r2SCAN+rVV10 run on Ca₂(CN₂)I₂ (C2/m) finished: electron effective mass at 2° from the normal to the bc plane = 0.54 m_0, effective electron mass in the b direction = 2.2 m_0, electron effective mass m_e* at 2° from c = 2.8 m_0
r2SCAN meta-GGA run on La₄RuPd (C2/c) finished: avg. Bader charge (La) = 0.93 e, avg. Bader charge (Ru) = -1.93 e, avg. Bader charge (Pd) = -1.78 e
r2SCAN meta-GGA run on CrFe₂AlC (P4/mmm) finished: NN Fe–C separation = 1.90 Å, NN Cr–C separation = 1.93 Å, NN Cr–Al separation = 2.69 Å
r2SCAN+rVV10 shifted to the HSE06 gap run on Ga₃AlSe₄ (P6₃mc) finished: refractive index for 589 nm light polarised normal to the c axis = 2.84, n (E ∥ c, λ = 589 nm) = 2.88
r2SCAN meta-GGA run on YBi₂PuO₈ (C2/m) finished: E_hull = 93 meV atom⁻¹, E_coh = 5.10 eV per atom, density = 7.49 g/cm³, ΔE_f with SOC = -2.187 eV per atom
r2SCAN meta-GGA run on CaInIrO₆ (P-31c), 193Ir Mössbauer parameters finished: Ir Mössbauer shift δ (w.r.t. Ir metal) = 1.60 mm/s
r2SCAN meta-GGA run on SrTi₂O₅ (C2) finished: stiffness coefficient c44 = 99.9 GPa, stiffness coefficient c55 = 57.2 GPa, stiffness coefficient c66 = 78.1 GPa, stiffness coefficient c15 = 0.3 GPa, stiffness coefficient c25 = -10.1 GPa, stiffness coefficient c35 = -7.0 GPa
r2SCAN meta-GGA run on Zr₃Ti₂Au₃ (P6₃/mcm) finished: computed band-gap energy = 0.00 eV
r2SCAN meta-GGA run on C15 Laves phase CeIr₂ finished: magnetic polarization J = 0.085 T, DOS spin polarization at E_F = 4 %
r2SCAN with spin–orbit coupling run on Cs₂KAlCl₆ (Fm-3m) finished: r²SCAN energy gap with spin-orbit interaction = 5.55 eV
HSE06 hybrid DFT run on Rb₅Nb₂S₄Br₉ (Immm) finished: computed E_g^dir = 2.71 eV, computed energy gap including spin-orbit interaction = 2.70 eV
r2SCAN meta-GGA run on Pd₅AgGa (P4/mmm) finished: electronic density of states at the Fermi level N(E_F) = 0.55 per eV per atom
r2SCAN+rVV10 run on La4BiTe3 (Cmmm) finished: V/N = 34.4 Å3/atom
r2SCAN with spin–orbit coupling run on NaZn₂(SeO₃)₂(OH) (Pnma) finished: valence-band spin splitting Δ_v = 0.00 meV, α (VB spin splitting) = 0.00 eV Å, conduction-electron spin splitting = 0.00 meV, conduction-band spin-splitting coefficient α = 0.00 eV Å
r2SCAN meta-GGA run on CaIrZn₃ (Cmcm) finished: density of states at the Fermi energy including spin-orbit interaction = 0.56 per eV per atom, cohesive energy including spin-orbit coupling = 2.88 eV per atom
r2SCAN meta-GGA run on Zr₃Ni₂Zn₃ (P-62m) finished: imaginary part of the interband dielectric function at 0.5 eV = 67, imaginary part of the interband dielectric function at 0.75 eV = 33, imaginary part of the interband dielectric function at 1 eV = 28, imaginary part of the interband dielectric function at 1.25 eV = 29, imaginary part of the interband dielectric function at 1.5 eV = 36, imaginary part of the interband dielectric function at 2 eV = 22
r2SCAN meta-GGA run on SrCaSn₃ (Cmcm) finished: imaginary part of the interband dielectric function at 3 eV = 13, imaginary part of the interband dielectric function at 5 eV = 5.1
r2SCAN meta-GGA run on Ba₄Ir₃NbO₁₂ (R-3m) finished: energy separation between the two highest valence bands = 0.15 eV
HSE06 hybrid DFT run on CrVI₄ (P-1) finished: computed band-gap energy = 2.17 eV
r2SCAN+U run on calcium manganese oxide (CaMnO₃) (Cmcm) finished: V/N = 10.3 Å3/atom
r2SCAN meta-GGA run on TmOsB₄ (Pbam) finished: V/N = 10.0 Å3/atom
r2SCAN meta-GGA run on Cd₂Si₂As₃P (C2) finished: electron effective mass = 0.20 m_0
r2SCAN meta-GGA run on Ca₂MgZn₅ (Cmcm) finished: Zn–Zn nearest-neighbor distance = 2.52 Å, NN Mg–Zn separation = 2.70 Å, NN Ca–Zn separation = 3.05 Å
r2SCAN+rVV10 shifted to the HSE06 gap run on K₂Ag₂MgBr₆ (C2/m) finished: refractive index n (λ → ∞) = 1.84, high-frequency dielectric constant = 3.38, index of refraction at 589 nm = 1.89, long-wavelength Δn = 0.083, optical birefringence at 589 nm = 0.092, Abbe value = 23
r2SCAN+rVV10 shifted to the HSE06 gap run on Tl₃Tb₂SbSe₆ (C2/m) finished: refractive index n (λ → ∞) = 3.19, high-frequency dielectric constant = 10.2, index of refraction at 589 nm = 4.08, long-wavelength Δn = 0.056, optical birefringence at 589 nm = 0.370, energy at which direct absorption first reaches 1 per micrometre = 1.80 eV
r2SCAN meta-GGA run on SrFeOSe (Cmc2₁) finished: average Bader volume of Sr = 18.6 Å3, average Bader volume of Fe = 13.7 Å3, average Bader volume of O = 15.4 Å3, average Bader volume of Se = 35.8 Å3
r2SCAN meta-GGA run on V₅Ru₃ (Cmmm) finished: (ρλ)_max (worst transport axis) = 14.3 ×10⁻¹⁶ Ω m², current spin polarization = 1 %
r2SCAN meta-GGA run on EuCd2 (Imma) finished: average Bader volume of Eu = 23.4 Å3, average Bader volume of Cd = 29.4 Å3
r2SCAN meta-GGA run on Mn₇PtN₂ (P4/mmm) finished: NN Mn–N separation = 1.97 Å, Mn–Mn nearest-neighbor distance = 2.77 Å, NN Mn–Pt separation = 2.77 Å
r2SCAN+U run on Cu₂FeO₄ (I4₁/amd) finished: NN Cu–O separation = 1.87 Å, NN Fe–O separation = 1.89 Å
r2SCAN meta-GGA run on Ti2CP (P63/mmc) finished: average interband ε₂ between 800 and 2500 nm = 16
r2SCAN meta-GGA run on Ti₃AuH₃ (Pm-3n) finished: occupation n_3d per Ti atom = 3.0, E_F-referenced center of mass of the occupied Ti 3d partial DOS = -2.08 eV, occupation n_5d per Au atom = 9.5, E_F-referenced center of mass of the occupied Au 5d partial DOS = -5.02 eV, occupation n_1s per H atom = 1.2, E_F-referenced center of mass of the occupied H 1s partial DOS = -6.62 eV